First-principles data

KAu3Te2 (space group P-3m1); r²SCAN+rVV10 shifted to the HSE06 gap; theoretical offset of the absorption onset above the band gap: 0.69 eV; direct-transition absorption onset at α = 10 × 10⁴ cm⁻¹: 2.31 eV; direct absorption coefficient at 589 nm: 8.8 per μm; ideal PCE at 0.5 μm absorber thickness (direct transitions only): 13.4 %
PdPt8Al2 (space group C2/m); DFT (r2SCAN); (ρλ)_max (worst transport axis): 18.8 ×10⁻¹⁶ Ω m²
AgCu3S2 (space group Ibam); DFT (r2SCAN); theoretical direct gap E<sub>g</sub>^dir: 1.16 eV
K<sub>2</sub>AgUCl<sub>8</sub> (space group P2/m); r²SCAN+U shifted to the HSE06 gap; n<sub>∞</sub>: 1.71; high-frequency relative permittivity: 2.91; refractive index at 589 nm: 2.06; double refraction at long wavelengths: 0.097; birefringence (λ = 589 nm): 0.922; direct-transition absorption onset at α = 1 × 10⁴ cm⁻¹: 2.07 eV
Ag5MnBr12 (space group C2/m); r²SCAN+rVV10; Ag-4d N(E<sub>F</sub>) per eV per Ag atom: 0.55; Mn-3d N(E<sub>F</sub>) per eV per Mn atom: 0.39; Br-4p N(E<sub>F</sub>) per eV per Br atom: 0.66
γ-Cu<sub>5</sub>Zn<sub>8</sub>; DFT (r2SCAN); Bader partial charge averaged over Cu sites: -0.18 e; Bader partial charge averaged over Zn sites: 0.11 e
CsKPbO<sub>3</sub> (space group C2/c); DFT (r2SCAN); nearest-neighbour bond length d(Pb–O): 2.04 angstrom; nearest-neighbour bond length d(K–O): 2.57 angstrom; nearest-neighbour bond length d(Cs–O): 3.10 angstrom
YMg6Al (space group Amm2); DFT (r2SCAN); plasma energy: 4.63 eV; RMS Fermi velocity: 6.09 ×10⁵ m/s; interconnect figure of merit ρλ: 14.9 ×10⁻¹⁶ Ω m²; min. plasma freq.: 4.33 eV; Drude plasma energy (maximum over directions): 4.97 eV; ρλ product along the best axis: 13.9 ×10⁻¹⁶ Ω m²
MgFePt6 (space group P4/mmm); DFT (r2SCAN); Mg-site V<sub>zz</sub>: 0.12 ×10²¹ V/m²; η of the EFG at Mg: 0.00; absolute value of eQV_zz/h at the magnesium nucleus: 0.557 MHz; Mg NQR frequency ν<sub>NQR</sub> (highest line): 0.167 MHz; Fe-site V<sub>zz</sub>: 0.54 ×10²¹ V/m²; η of the EFG at Fe: 0.00
Ca<sub>5</sub>TiN<sub>4</sub>F<sub>2</sub> (space group Amm2); hybrid DFT (HSE06); theoretical direct gap E<sub>g</sub>^dir: 2.86 eV; bandgap calculated with spin–orbit coupling (SOC): 2.86 eV
NaCaCl<sub>3</sub> (space group R-3); r²SCAN+rVV10; nearest-neighbour bond length d(Ca–Cl): 2.70 angstrom; nearest-neighbour bond length d(Na–Cl): 2.74 angstrom
FeWO4 (space group Cmmm); r²SCAN+U; ΔE<sub>hull</sub>: 79 meV/atom; ρ: 7.67 g/cm^3; vs measured: FeWO4 (P2/c): density 7.5 g/cm³